First-principles data

With ωB97M-V//ωB97X-D3(BJ), we obtain for gaseous SiI(OMe) (name: iodo(methoxo)silicon) a Si 3p character of the excess-electron orbital in the relaxed anion of 86 %, an I 5p character of the excess-electron orbital in the relaxed anion of 6 %, an O 2p character of the excess-electron orbital in the relaxed anion of 4 % and a root-mean-square orbital radius r_rms of the excess electron (relaxed anion) of 2.1 Å. Calculations on gaseous SiMe2 (name: dimethylsilicon) with ωB97M-V//ωB97X-D3(BJ) yield a Si 3p character of the excess-electron orbital in the relaxed anion of 91 %, a H 1s character of the excess-electron orbital in the relaxed anion of 6 % and a root-mean-square orbital radius r_rms of the excess electron (relaxed anion) of 2.1 Å.